## zinc-blende ZnS in F$\bar{4}$3m, (110) surface plane, 7.7 Å slab
HSE06@PBE results
theoretical smallest direct gap: 3.528 eV
expt.: bulk ZnS (zinc blende, F-43m): band gap 3.7 eV

## Ga$_{3}$N$_{2}$As in P3m1, substitutional sulfur on the nitrogen site (site 1 of 2), 1 out of 8
LAK results
density of states within about 0.4 eV of the Fermi energy: 0.096 states/eV per atom

## Sr$_{2}$Ca$_{2}$SiGe in Pmn2$_{1}$, (100) surface plane, 9.8 Å slab
DFT (PBEsol) results
average nearest-neighbor distance: 2.990 Å
separation of the film's two opposite outermost atomic planes: 7.909 Å
shortest interatomic contact: 2.856 Å

## In$_{4}$Ga$_{4}$AsP$_{7}$ in Pm
PET-OMAD-S+D3(BJ) (machine-learned potential) results
ΔE$_{f}$: -0.24 eV atom⁻¹

## FeCo5 in P2/m, (001) surface, 12.0 Å film
PET-OMat-S (machine-learned potential) results
E$_{surf}$: 2.10 J/m²

## ordered Cd$_{0.25}$Zn$_{0.75}$S in P$\bar{4}$3m
DFT (PBE) results
cell parameter a: 5.557 Å

## BP in P6$_{3}$/mmc
rev-vdW-DF2 results
cell parameter a: 3.210 Å
cell length c: 7.131 Å
density: 2.180 g/cm³
average nearest-neighbor distance: 1.853 Å
average spacing between adjacent layers: 3.566 Å
expt.: BP (cubic, F-43m): density 2.97 g/cm³ (theoretical density)

## WMo2 in Cmmm, (010) surface, 19.8 Å film
r²SCAN+rVV10 results
density of states within about 0.2 eV of the Fermi energy: 0.586 states/eV per atom

## SrBiO$_{2}$I in Cmcm, (100) surface plane, 11.7 Å slab
DFT (PBEsol) results
electron affinity: 4.42 eV

## L21 FeCo$_{2}$Ge, substitutional nickel on the cobalt site, 1 out of 16
DFT (PBE) results
substitutional energy: 0.14 eV

## Mo$_{3}$SeS$_{5}$, two-dimensional crystal
SCAN results
remark: doubtful
electron affinity: 4.20 eV

## YScGaN3 in P3m1, neutral Y-on-Ga antisite, 24-atom cell, from the pure elements
WC results
remark: doubtful: it includes the strain energy of another functional's geometry
formation energy: -2.42 eV

## In3Ga2N5 in Cm
r2SCAN meta-GGA results
theoretical bandgap energy: 0.49 eV

## BeCl$_{2}$ in P$\bar{3}$m1
LDA (VWN) results
theoretical smallest direct gap: 6.073 eV

## ordered W$_{0.25}$Mo$_{0.75}$N in P$\bar{3}$m1, substitutional tantalum on the tungsten site, 1 out of 4
DFT-LDA results
density of states within about 0.4 eV of the Fermi energy: 0.374 states/eV per atom

## Sr$_{2}$PdO$_{3}$ in Immm, (100) surface plane, 3.6 Å slab
r2SCAN meta-GGA results
electron affinity: 0.91 eV